1. α-aluminium fluoride, point defect Au_Al: DD-RSH-CAM (remark: this charge state isn't settled) shortest Au–Al bond length, q = -4 2.29 Å, Au dopant offset from the lattice site at q = -4 1.43 Å